r2SCAN gives Ni9Pt (Cmmm) a modulus of rigidity of 101 GPa and a Young's modulus of 263 GPa.

r2SCAN+U predicts that Ti21W2O48 (P222) has a modulus of rigidity of 57 GPa and a Young's modulus of 155 GPa.

r2SCAN+rVV10 gives Cs2LaSb4O12F (R-3) a modulus of rigidity of 25 GPa and a Young's modulus of 63 GPa.

r2SCAN predicts that Sc3Hf4Co4Cu3Sn3Sb4 (Imm2) has a modulus of rigidity of 78 GPa and a Young's modulus of 194 GPa.